Calculated properties

Task: estimate the PBEsol on rescaled r2SCAN geometries (VASP) result for Cd substituting for Ag at the (111) coherent twin boundary in Ag (Fm-3m) (vs. its position in the bulk host) (remark: not checked against measurements).
Answer: E_seg (hexagonal stacking, 0.0 Å from the fault midplane) -0.016 eV and site energy at 2.4 Å from the fault center (cubic stacking) -0.007 eV